Computed values

When CH3CH(CH3)OH adsorbed on Mo(110) precovered with 8.0 Cl per nm² (1.12 nm² cell) is calculated with rev-vdW-DF2 (remark: the layer rearranges into a higher form than its reference, and a lower one may exist), the shortest bond from adsorbate O to surface Mo is 2.22 Å, the longest C-C bond length within the adsorbate is 1.52 Å and the C-O bond length within the adsorbate is 1.48 Å.
When a pair made of a Si-for-Y substitution and a Ca-for-Y substitution in cubic Y$_{2}$O$_{3}$ in Ia-3 (charge -1, spin 1/2, on the Y site with 6 O at a mean 2.28 Å and the Y site with 6 O at a mean 2.28 Å, about C1 symmetry, nucleus: O with 1 Si at 1.66 Å and 3 Y at 2.52 to 2.68 Å, 2.66 Å from the atom with the most spin) is calculated with r²SCAN on HSE06 geometries (remark: this charge is never the stable one), the quadrupole coupling eQVzz/h of ¹⁷O is -3.82 MHz and the net spin on the atom (in its Voronoi cell) is 0.048 electrons.
When adsorbed Si$_{2}$Cl$_{6}$ on Si-terminated NiSi$_{2}$(111) carrying 15.6 pre-adsorbed Ni per nm² (A = 1.15 nm²) is calculated with optB88-vdW//rev-vdW-DF2 (remark: the same calculation in rev-vdW-DF2 missed its lab check on clean surfaces), the adsorption energy (negative if bound) is -1.09 eV.
When an O atom (bonded to 1 In and 2 Ga; 3.62 Å from the defect) at an O vacancy (charge +2; the missing O was bonded to 1 In, 1 Ga and 1 Zn; nearest metals In at 2.1 Å, Ga at 2.1 Å, Zn at 2.4 Å, In at 3.2 Å and Ga at 3.3 Å) in amorphous oxide with a metal composition of In:Ga:Zn = 3:1:1 is calculated with r2SCAN meta-GGA (remark: such values missed their lab check; a learned potential made the glass), the quadrupole coupling C_Q of ¹⁷O is 5.23 MHz and the field-gradient asymmetry η is 0.40.
We ran r²SCAN+rVV10 with HSE06 band edges on a Ni-for-Mo substitution in 2H-MoSe$_{2}$ in P6$_{3}$/mmc (remark: less sure for a partly filled d or f shell; a charge may not be stable; this method missed its lab check) and found that its transition level above valence band (-1/-2) is 1.16 eV and its transition level below conduction band (-1/-2) is 0.23 eV.
We ran HISS on interstitial O near the interface of amorphous ZrO2 on amorphous Al2O3 (4.3 Å into the amorphous ZrO2 from interface 1, bonded to 1 O + 2 Zr at charge +2, bonded to 3 Zr at charge -2) (remark: one site in one model; a metastable level in HSE06; its depth differs with its charge; the same calculation in HSE06 missed its lab check) and found that its transition level above valence band of amorphous ZrO2 (+1/0) is 1.54 eV and its transition level above valence band of amorphous ZrO2 (-1/-2) is 2.06 eV.
We ran DD-r²SCAN on a C-for-N substitution in c-BN (total spin moment of 0 μB in the +1 charge state and 1 μB in the 0 charge state) (remark: such values missed their lab check) and found that its relaxation energy (charge +1, from the geometry of charge 0) is 0.65 eV, its Huang Rhys factor (charge +1, from the geometry of charge 0) is 7.4, its effective phonon energy (charge +1, along the +1/0 configuration coordinate) is 78 meV, its relaxation energy (charge 0, from the geometry of charge +1) is 1.06 eV, its Huang Rhys factor (charge 0, from the geometry of charge +1) is 10 and its effective phonon energy (charge 0, along the +1/0 configuration coordinate) is 98 meV.
We ran r2SCAN meta-GGA on an O atom (bonded to 2 In and 2 Zn; 3.83 Å from the defect) at interstitial H (charge -1; as H on metal; nearest metals Zn at 1.9 Å, In at 1.9 Å, Zn at 2.1 Å, Zn at 2.2 Å and In at 3.4 Å) in amorphous oxide with a metal composition of In:Ga:Zn = 2:1:3 (remark: such values missed their lab check; a learned potential made the glass; usually not the lowest form at this charge; includes a lasting rearrangement of the glass) and found that its quadrupole coupling C_Q of ¹⁷O is 2.38 MHz and its field-gradient asymmetry η is 0.81.
We ran harmonic transition-state theory on optB88-vdW//rev-vdW-DF2 on the reaction Ti(N(CH3)2)4* → Ti(CH3NCH2)(N(CH3)2)3* + H* on Si-terminated C54-TiSi2(111) precovered with 5.5 I per nm² (1.82 nm² cell) (remark: the same calculation in rev-vdW-DF2 missed its lab check on clean surfaces' barriers; the barrier may be too high, as the path starts above the reactants' lowest state; may be too fast, as any rise to the separated fragments isn't counted) and found that its log10 of the forward rate constant in s⁻¹ (200 °C) is 5.0, its log10 of the forward rate constant in s⁻¹ (300 °C) is 6.3 and its log10 of the forward rate constant in s⁻¹ (400 °C) is 7.1.
We ran r²SCAN+rVV10 on a parallel bilayer of GaS with its upper layer shifted 1/6 of the cell's long diagonal from AbbA AbbA stacking (under a vertical pressure of 4 GPa, sites lettered from the bottom, anions in capitals, AbbA BccB is at 1/3) (remark: not checked against measurements) and found that its energy (enthalpy) relative to AbbA BccB stacking is 129.01 meV per unit cell, its interlayer spacing between the facing atomic planes is 3.072 Å and its electrostatic potential step (vacuum above minus below) is -4.4 mV.
We ran optB86b-vdW on r²SCAN geometries on vacancy-mediated migration of Rh in Ru$_{2}$Al$_{3}$ in I4/mmm (initial configuration Rh on Al site plus V(Al), ground-state pair has Rh shifted to the Ru site) (remark: not checked against measurements; an upper bound; activation energies built on it missed their lab check) and found that its migration barrier (within the (001) plane) is 1.34 eV, its upper bound on the migration barrier (in all three dimensions) is 3.38 eV and its top of the highest hop in which the guest moves (above the lowest guest-vacancy pair) is 1.28 eV.
When perovskite-type BiAlO$_{3}$ (fully relaxed, R3c, pseudocubic setting, a ≤ b ≤ c) is calculated with DFT-LDA (remark: the same calculation in r2SCAN+rVV10 missed its lab check; the cell is polar, so this may be a frozen ferroelectric's response), the soft-mode share of the ionic permittivity along b is 0.27 and the soft-mode share of the ionic permittivity along c is 0.27.
We ran HSE06 hybrid DFT on Nb on Zr's site next to Sc on Zr's site in monoclinic ZrO2 in P21/c (charge +1, spin 1/2, about C1 symmetry, nucleus: O with 3 Zr at 2.06 to 2.23 Å, 2.61 Å from the atom with the most spin) (remark: a lower, rearranged state exists) and found that its net p spin on the atom (in its PAW sphere) is 0.073 electrons.
When an ordered monolayer of the phosphonic acid C12H11O3P (R-PO(OH)2 → RPO3H* + ½ H2, R = biphenyl-4-yl) on Ni(111) (clean surface) is calculated with r²SCAN+rVV10 on rev-vdW-DF2 geometries (remark: not checked against measurements; a small difference, which magnifies errors), the reaction energy per added molecule (on going from 3.21 to 3.85 per nm², negative if favourable) is -3.1 eV and the reaction energy per added molecule (on going from 3.85 to 4.81 per nm², negative if favourable) is -2.0 eV.
When W adatom (single) on W(110), top layer W_3Ir in composition is calculated with transition-state theory on RPBE with r²SCAN+rVV10's prefactor (remark: not checked against measurements; the added element's arrangement is assumed; the prefactor is assumed, and may be tenfold off), the rate per path of exchange with a surface atom (25 °C) is 1e-15 s⁻¹, the rate per path of exchange with a surface atom (100 °C) is 3.3e-10 s⁻¹, the rate per path of exchange with a surface atom (250 °C) is 0.00063 s⁻¹ and the rate per path of exchange with a surface atom (400 °C) is 1.9 s⁻¹.
When MoO$_{2}$* dissociation to MoO* + O* over Si-precovered, Si-terminated Mo$_{3}$Si(110) (14.8 adatoms/nm²) (A = 1.35 nm²) is calculated with optB88-vdW//rev-vdW-DF2 (remark: the same calculation in rev-vdW-DF2 missed its lab check on clean surfaces' barriers; the layer has a lower arrangement that the search missed; the saddle has no imaginary mode on a rigid slab; the surface itself rearranges; a lower path, on which other bonds change too, may exist; the barrier may be too low, as DFT didn't follow the whole path), the energy of the transition state less that on the clean surface, both relative to the gas is -0.29 eV.
When an In atom (bonded to 6 O; 2.77 Å from the defect) at interstitial H (charge +1; as a hydroxyl; nearest metals Zn at 2.5 Å, In at 2.7 Å, Zn at 2.7 Å, In at 2.8 Å and Ga at 3.1 Å) in amorphous oxide with a metal composition of In:Ga:Zn = 2:3:1 is calculated with LAK on r²SCAN geometries (remark: such values missed their lab check, which had only other elements; a learned potential made the glass; includes a lasting rearrangement of the glass), the quadrupole coupling C_Q of ¹¹⁵In is 186 MHz.
We ran HSE06 on r²SCAN geometries on a Zn atom (bonded to 5 O; 3.95 Å from the defect) at an O vacancy with one H 6.8 Å away (charge +1; as H on metal; the missing O was bonded to 2 In, 1 Ga and 1 Zn; the metals nearest to the vacant site are Zn at 1.9 Å, In at 1.9 Å, Ga at 2.3 Å, In at 2.5 Å and In at 3.4 Å) in amorphous oxide with a metal composition of In:Ga:Zn = 3:2:1 (remark: such values missed their lab check; a learned potential made the glass; includes a lasting rearrangement of the glass) and found that its quadrupole coupling C_Q of ⁶⁷Zn is -25.4 MHz.
We ran ωB97M(2) with measured sublimation enthalpies on the reaction Ir(acac)3(g) + 9/2 O2(g) → Ir(s) + 15 CO(g) + 21/2 H2(g) (acac: acetylacetonate) (remark: the same calculation in ωB97M-V missed its lab check) and found that its reaction enthalpy at 298 K is -4.98 eV.
We ran HSE06 hybrid DFT on a pair made of a substitutional Se atom and a substitutional Ga atom in Si (charge 0, spin 1/2, about C3v symmetry, nucleus: Si with 4 Si at 2.35 to 2.36 Å, 3.86 Å from the atom with the most spin, mean of 3 alike) (remark: probably depends on the cell's size; the isotropic part lacks core polarization) and found that its isotropic ²⁹Si hyperfine coupling a is -10.6 MHz and its axial ²⁹Si hyperfine coupling b (A∥ = a + 2b) is -0.66 MHz.
We ran r²SCAN+rVV10 on non-polar orthorhombic (Pbcn) Hf0.5Zr0.5O2 with N on 3.12% of the anion sites and F on 3.12% of the anion sites (zero stress, one Hf$_{16}$Zr$_{16}$O$_{60}$N$_{2}$F$_{2}$ special quasirandom structure (SQS)) (remark: not checked against measurements) and found that its shortest edge of the pseudocubic cell is 4.980 Å, its middle edge of the pseudocubic cell is 5.199 Å and its longest edge of the pseudocubic cell is 5.655 Å.
When perovskite SrZrO3 with 1 Ga for Zr and 1 F for O in 8 formula units (lowest arrangement found, stress-free, space group P1, pseudocubic axes a ≤ b ≤ c, single domain at 0 K and fixed strain) is calculated with r²SCAN+rVV10 with PBEsol's Born charges and ε∞ (remark: this method missed its lab check; the cell is polar, so this may be a frozen ferroelectric's response), the mean static permittivity is 31.2, the static permittivity along a is 29.7, the static permittivity along b is 29.6 and the static permittivity along c is 34.3.
When perovskite CaTiO3 with 4 La for Ca and 4 Sc for Ti in 8 formula units (one quasi-random cell, stress-free, space group P1, pseudocubic axes a ≤ b ≤ c) is calculated with PBEsol on r²SCAN+rVV10 geometries (remark: this method missed its lab check), the optical permittivity along a is 5.40, the optical permittivity along b is 5.42 and the optical permittivity along c is 5.46.
When Ir on Ti's site in rutile TiO2 in P42/mnm (charge +1, spin 1, about D2h symmetry, nucleus: O with 3 Ti at 1.94 to 1.97 Å, 4.08 Å from the atom with the most spin, mean of 8 alike) is calculated with HSE06 hybrid DFT, the principal ¹⁷O hyperfine value (smallest in size) is 0.01 MHz, the principal ¹⁷O hyperfine value (middle in size) is 0.07 MHz, the principal ¹⁷O hyperfine value (largest in size) is -1.30 MHz and the core-polarization part of the isotropic ¹⁷O hyperfine coupling is 0.27 MHz.
When a Mn-for-Sc substitution in ordered Sc$_{0.125}$Al$_{0.875}$N in Cm (ordered compound, μ$_{i}$ set to the pure elements) is calculated with r²SCAN with HSE06 band edges (remark: not checked against measurements), the formation energy with Fermi level in mid gap is 3.01 eV and the most stable charge with Fermi level in mid gap is 0.00 e.
When the reaction O-Al(iBu)2* + H2O → O-Al(iBu)(OH)* + isobutane (co-reactant's ligand exchange; following O-H* + Al(iBu)3 → O-Al(iBu)2* + isobutane; the grafted Al is bonded to one O and one OH of the surface) on α-cristobalite SiO$_{2}$(101) at a hydroxyl coverage of 4.9 nm⁻² (one OH per silanol Si) (simulation cell of area 1.63 nm²) is calculated with r²SCAN+rVV10, the highest occupied level of the slab (before the step, relative to vacuum) is -5.92 eV, the lowest unoccupied level of the slab (before the step, relative to vacuum) is -1.65 eV and the change in the cell's outward dipole (at the transition state, from the surface before the step) is 0.31 e Å.
We ran r²SCAN on r²SCAN+rVV10 geometries on a surface Pd atom (bonded to 9 Pd, and to Mo of the adsorbate; level with the adsorbate-free surface's top heavy atom; one of 2 alike) beside the adsorbed product of the step MoCl5 → MoCl4* + Cl* on bare Pd(111) (coverage 0.95 per nm²) (remark: may be in another magnetic state; the product may have lower forms) and found that its Bader charge of Pd (ground state) is 0.05 e, its Bader charge of Pd (with the core hole, counting its charge) is 0.24 e and its range of the initial-state Pd 3d5/2 shifts over the like atoms (highest less lowest) is 0.20 eV.
When a single Ge adatom on bare wurtzite ZnO(10-10) is calculated with r²SCAN+rVV10 (remark: a lower site may have been missed), the distance to the nearest O atom (at the easiest hop's saddle) is 2.00 Å, the height above the clean surface's outermost atom (at the easiest hop's saddle) is 1.45 Å, the Bader charge (at the easiest hop's saddle) is 0.71 e and the magnitude of its Hirshfeld spin moment (at the easiest hop's saddle) is 0.00 μB.
When interstitial oxygen near the interface between amorphous Al$_{2}$O$_{3}$ and the underlying amorphous In$_{3}$GaZn$_{2}$O$_{8}$ (2.9 Å from interface 2 inside amorphous Al$_{2}$O$_{3}$, coordinated by 2 Al + 1 In in the +2 charge state and by 2 Al + 1 Zn in the -2 state) is calculated with HISS (remark: one site in one model; a metastable level in HSE06; the defect moves or rebonds away from this site; its depth differs with its charge; the same calculation in HSE06 missed its lab check), the transition level above valence band of amorphous In3GaZn2O8 (0/-1) is 2.56 eV.
When anatase TiO2 with 1 Pb for Ti and 2 F for O in 16 formula units (lowest arrangement found, stress-free) is calculated with HSE06 on r²SCAN+rVV10 geometries (remark: the same calculation in r2SCAN+rVV10 missed its lab check; the rutile cell can't hold a distortion that may lower it; these methods wrongly put other TiO2 phases below rutile), the energy relative to the rutile phase is -170.7 meV per formula unit.
We ran r²SCAN-D4/SMD//B3LYP-D4 on the aqueous cleavage of the Si-Ge bond of Si(OH)3-GeH3 (a cluster model of SiGe) by water (helped by NH3) (3 further explicit waters, etchant at 1 mol/L, associative path) (remark: this method missed its lab check) and found that its Gibbs energy of the product complex relative to the separated reactants (25 °C) is -76.0 kJ/mol.
We ran DFT (PBEsol) on Re interface diffusion at the Rh(111) ∥ α-Al$_{2}$O$_{3}$(0001) CSL interface (Al-terminated) (near-coincidence 3:1 cell, rotated through 30°, Al$_{2}$O$_{3}$ layer under -2.2% and -2.2% in-plane strain) (remark: the same calculation in r2SCAN missed its lab check; an idealized interface; the cell's two interfaces act on each other across the thin layer) and found that its activation energy including any defect formation (along [-101]) is 3.99 eV and its activation energy including any defect formation (along [1-21]) is 3.99 eV.